DFT results

Zn on Hf's site near the interface of amorphous HfO2 on amorphous InGaZnO4 (1.3 Å into the amorphous HfO2 from interface 2, at a site bonded to 6 O) was studied in TASK (remark: one site in one model; a metastable level in HSE06; the glass itself may hold the carrier; the same calculation in HSE06 missed its lab check), where its transition level above valence band of amorphous InGaZnO4 (-1/-2) equals 0.94 eV.
a single oxygen vacancy with an added NH unit near the amorphous SiO2/amorphous InGaZnO4 heterointerface (0.7 Å into the amorphous InGaZnO4 from interface 2) was studied in HISS (remark: one site in one model; a metastable level in HSE06; the passivant doesn't stay bonded at the defect; the same calculation in HSE06 missed its lab check), where its transition level above valence band of amorphous InGaZnO4 (+2/+1) equals 2.39 eV and its transition level above valence band of amorphous InGaZnO4 (+1/0) equals 1.70 eV.
C on O's site near the interface of amorphous Al2O3 on amorphous InGaZnO4 (1.2 Å into the amorphous InGaZnO4 from interface 1) was studied in HISS (remark: one site in one model; a metastable level in HSE06; a nearby site is lower; a lower state of another sort isn't counted; includes a wider rearrangement of the stack; an unsure charge correction; the same calculation in HSE06 missed its lab check), where its transition level above valence band of amorphous InGaZnO4 (+5/+4) equals 1.18 eV.